Computed values

At the r2SCAN ΔSCF on r2SCAN+rVV10 geometries level, a C atom (in a molecule with no bond to the surface; bonded to 2 H, C and Si) of intact adsorbed (3-aminopropyl)triethoxysilane on am-SiO$_{2}$ with a surface OH concentration of 4.1 per nm² (surface concentration Γ = 0.69 nm⁻²) (remark: not checked against measurements; one small patch, and a learned potential made the glass; the surface is metastable, as it has a lower form) shows a core-level C 1s binding-energy shift (relative to C bonded to 2 H, C and Si in gaseous APTES) of 0.60 eV, an initial-state part of the C 1s shift (relative to C bonded to 2 H, C and Si in gaseous APTES) of 1.16 eV and a final-state (screening) part of the C 1s shift (relative to C bonded to 2 H, C and Si in gaseous APTES) of -0.56 eV.